First-principles data

We ran optB86b-vdW on Co<sub>4</sub>CuNi<sub>3</sub> (Pmmm) and found that its magnetization M is 1.04 μ_B/atom.
We ran DFT (PBE) on CaAgCoAs2 (I-4m2) (-1.5% biaxial strain in the (001) plane) and found that its magnetization M is 0.00 μ_B/atom.
We ran r2SCAN meta-GGA on ZrVS4 (P-6m2) (+0.5% biaxial strain in the (0001) plane) and found that its magnetization M is 0.17 μ_B/atom.
When ReAu2Cl6 (R-3) is calculated with optB86b-vdW (remark: not the ground state), the magnetization M is 0.33 μ_B/atom.